First-principles data

r2SCAN+D4 gives monoclinic BiAsS3 (P2_1/c) a shear modulus of elasticity of 16 GPa and an elastic modulus (E) of 38 GPa. r2SCAN+rVV10 gives tetragonal NaGaGeSe4 (I-4) a shear modulus of elasticity of 9 GPa and an elastic modulus (E) of 24 GPa. r2SCAN predicts that Ta8CoPt7Ga8 (F-43m) has a shear modulus of elasticity of 65 GPa and an elastic modulus (E) of 176 GPa. r2SCAN predicts that cubic Y3NiAl3TiO12 (Ia-3) has a shear modulus of elasticity of 93 GPa and an elastic modulus (E) of 237 GPa. r2SCAN predicts that Ba3Ni17Ga10 (P-3m1) has a shear modulus of elasticity of 36 GPa and an elastic modulus (E) of 98 GPa. r2SCAN gives Fe7Co16BeSn7P (I4mm) a shear modulus of elasticity of 83 GPa and an elastic modulus (E) of 217 GPa. r2SCAN predicts that trigonal Ta3Au2C2 (P-3m1) has a shear modulus of elasticity of 64 GPa and an elastic modulus (E) of 175 GPa. r2SCAN predicts that monoclinic SrGa4O7 (C2/c) has a shear modulus of elasticity of 37 GPa and an elastic modulus (E) of 100 GPa. r2SCAN gives orthorhombic MgGa3GeN5 (Cmc2_1) a shear modulus of elasticity of 102 GPa and an elastic modulus (E) of 257 GPa. r2SCAN+rVV10 predicts that hexagonal LiMgB3C3 (P6_322) has a shear modulus of elasticity of 129 GPa and an elastic modulus (E) of 308 GPa. r2SCAN+rVV10 predicts that orthorhombic GaAl3Ge4As4O24 (Cmm2) has a shear modulus of elasticity of 153 GPa and an elastic modulus (E) of 381 GPa. r2SCAN predicts that orthorhombic MgIn2O4 (Imma) has a shear modulus of elasticity of 59 GPa and an elastic modulus (E) of 156 GPa. r2SCAN predicts that monoclinic Hf10PdC8S4 (P2/m) has a shear modulus of elasticity of 70 GPa and an elastic modulus (E) of 184 GPa. r2SCAN+rVV10 gives CsCl-type SrO a shear modulus of elasticity of 38 GPa and an elastic modulus (E) of 102 GPa. As measured, SrO (cubic, Fm-3m) has a Young's modulus of 143 GPa (polycrystal, 293 K). As measured, SrO (rock salt, Fm-3m) has a shear modulus of 58.72 GPa (single crystal, 300 K, Hill average from single-crystal constants, ultrasonic pulse). r2SCAN+rVV10 gives LiLa3SiS7 (P63) a shear modulus of elasticity of 36 GPa and an elastic modulus (E) of 93 GPa. r2SCAN predicts that trigonal Ni2Al2Si (P-3m1) has a shear modulus of elasticity of 104 GPa and an elastic modulus (E) of 258 GPa. r2SCAN+rVV10 gives tetragonal K2Pt (I4/mcm) a shear modulus of elasticity of 10 GPa and an elastic modulus (E) of 26 GPa. r2SCAN predicts that monoclinic BC2N (Cm) has a shear modulus of elasticity of 101 GPa and an elastic modulus (E) of 242 GPa. As measured, BC2N (cubic (c-BC2N)) has a shear modulus of 238 GPa (polycrystal, nanostructure, nanocrystalline, Brillouin scattering). PBEsol predicts that monoclinic Cu5S3 (C2/m) has a shear modulus of elasticity of 19 GPa and an elastic modulus (E) of 54 GPa. r2SCAN+rVV10 predicts that rhombohedral As4S3 (R3m) has a shear modulus of elasticity of 9 GPa and an elastic modulus (E) of 21 GPa. r2SCAN gives trigonal Li24MgZn7P4 (P3m1) a shear modulus of elasticity of 26 GPa and an elastic modulus (E) of 64 GPa. r2SCAN gives tetragonal ThSiS4 (I-42d) a shear modulus of elasticity of 27 GPa and an elastic modulus (E) of 70 GPa. r2SCAN+rVV10 predicts that PbMo2O5(SeO3)2 (P-1) has a shear modulus of elasticity of 24 GPa and an elastic modulus (E) of 61 GPa. r2SCAN+rVV10 gives monoclinic GdBi23Se30S6 (Cm) a shear modulus of elasticity of 16 GPa and an elastic modulus (E) of 41 GPa.